Lu2TiO5 (Pnma) | r2SCAN meta-GGA (remark: without LO-TO splitting) | top zone-centre optical mode: 865 1/cm
MnCr2Se4 (Fd-3m) | r2SCAN meta-GGA (remark: without LO-TO splitting) | top zone-centre optical mode: 288 1/cm
MnSO4 (Pmn21) | r2SCAN+U (remark: without LO-TO splitting) | top zone-centre optical mode: 1181 1/cm
rock-salt SrPo | r2SCAN+rVV10 (remark: without LO-TO splitting) | top zone-centre optical mode: 108 1/cm